Within PBE+D3(BJ), a two-dimensional crystal of PtS2 (P-3m1) (3 layers) is found to have a cleavage energy Ecl of 0.61 J/m^2.
A two-dimensional crystal of WSeTe (P-3m1) (2 layers) was studied in PET-MAD-S 1.6+D3(BJ) (machine-learned potential), where its cleavage energy Ecl equals 0.44 J/m^2.
A two-dimensional crystal of SnZnSe2 (R3m) (4 layers) was studied in PBE+D3(BJ), where its cleavage energy Ecl equals 0.46 J/m^2.
A two-dimensional crystal of W2MoS4Se2 (Cm) (2 layers) was studied in PBE+D3(BJ), where its cleavage energy Ecl equals 0.57 J/m^2.
Within PBE+D3(BJ), a two-dimensional crystal of NbWS4 (Cm) (2 layers) is found to have a cleavage energy Ecl of 0.62 J/m^2.
Within PBE+D3(BJ), a two-dimensional crystal of BiSbTe3 (R3m) (3 layers) is found to have a cleavage energy Ecl of 0.47 J/m^2.
Within PBE+D3(BJ), a two-dimensional crystal of rhombohedral InSe (2 layers) is found to have a cleavage energy Ecl of 0.31 J/m^2.
A two-dimensional crystal of BN (P-6m2) (4 layers) was studied in DFT-LDA, where its cleavage energy Ecl equals 0.19 J/m^2.
Within r2SCAN+D3(BJ), a two-dimensional crystal of HfS3 (P2_1/m) (2 layers) is found to have a cleavage energy Ecl of 0.38 J/m^2.
A two-dimensional crystal of MnBi2Te4 (R-3m) (2 layers) was studied in PET-OMat-S+D3(BJ) (machine-learned potential), where its cleavage energy Ecl equals 0.42 J/m^2.
A two-dimensional crystal of C (R-3m) (3 layers) was studied in r2SCAN+rVV10, where its cleavage energy Ecl equals 0.37 J/m^2.
Within PET-OMAD-S+D3(BJ) (machine-learned potential), a two-dimensional crystal of beta-GaSe (P6_3/mmc) (3 layers) is found to have a cleavage energy Ecl of 0.49 J/m^2.
Within r2SCAN+D3(BJ), a two-dimensional crystal of MoSTe (R3m) (2 layers) is found to have a cleavage energy Ecl of 0.64 J/m^2.
A sheet of CuNi2I6 (C2/m) (2 layers) was studied in DFT (PBE) (remark: not the ground state; doubtful: it includes the strain energy of another functional's geometry), where its cleavage energy Ecl equals -0.10 J/m^2.
Within PBE+D3(BJ), a two-dimensional crystal of NbSSe (R3m) (3 layers) is found to have a cleavage energy Ecl of 0.61 J/m^2.
A two-dimensional crystal of SnSSe (C2/m) (2 layers) was studied in PET-MAD-S 1.6+D3(BJ) (machine-learned potential), where its cleavage energy Ecl equals 0.31 J/m^2.
A two-dimensional crystal of SnPtS2Se2 (P2/m) (2 layers) was studied in PET-OMAD-S+D3(BJ) (machine-learned potential), where its cleavage energy Ecl equals 0.72 J/m^2.
A two-dimensional crystal of BAs (P6_3/mmc) (2 layers) was studied in rev-vdW-DF2, where its cleavage energy Ecl equals 0.32 J/m^2.
Within vdW-DF, a two-dimensional crystal of WMoTe4 (Pm) (1 layer) is found to have a cleavage energy Ecl of 0.28 J/m^2.
Within rev-vdW-DF2, a two-dimensional crystal of SiC (P-6m2) (4 layers) is found to have a cleavage energy Ecl of 0.47 J/m^2.
A two-dimensional crystal of PbBr2 (R-3m) (2 layers) was studied in rev-vdW-DF2, where its cleavage energy Ecl equals 0.18 J/m^2.
Within r2SCAN+D3(BJ), a sheet of alpha-HgI2 (P42/nmc) (2 layers) is found to have a cleavage energy Ecl of 0.21 J/m^2.
Within PET-OMat-S+D3(BJ) (machine-learned potential), a two-dimensional crystal of BiSbSeTe2 (R3m) (1 layer) is found to have a cleavage energy Ecl of 0.38 J/m^2.
A two-dimensional crystal of SbVN2Cl2 (R3m) (1 layer) was studied in PBE+D3(BJ), where its cleavage energy Ecl equals 0.29 J/m^2.
A two-dimensional crystal of In3Se2S (Cm) (2 layers) was studied in r2SCAN+D3(BJ), where its cleavage energy Ecl equals 0.26 J/m^2.
A sheet of 1T-HfS2 (P-3m1) (4 layers) was studied in DFT-LDA, where its cleavage energy Ecl equals 0.21 J/m^2.
Within r2SCAN+D3(BJ)-ATM, a sheet of MoSSe (Pnma) (2 layers) is found to have a cleavage energy Ecl of 0.31 J/m^2.
Within PBE+D3(BJ), a two-dimensional crystal of TaMoS4 (Pmmn) (1 layer) is found to have a cleavage energy Ecl of 0.56 J/m^2.
Within optB86b-vdW, a two-dimensional crystal of SnO (Pmn2_1) (4 layers) (remark: doubtful: it includes the strain energy of another functional's geometry) is found to have a cleavage energy Ecl of 0.39 J/m^2.
Within PBE+D3(BJ), a sheet of 2H-TaS2 (P63/mmc) (2 layers) is found to have a cleavage energy Ecl of 0.55 J/m^2.
A sheet of tetragonal FeTe (P4/nmm) (3 layers) was studied in PBE+D3(BJ), where its cleavage energy Ecl equals 0.63 J/m^2.
Within DFT-LDA, a two-dimensional crystal of SbVS4 (P2/m) (1 layer) (remark: doubtful) is found to have a cleavage energy Ecl of 0.36 J/m^2.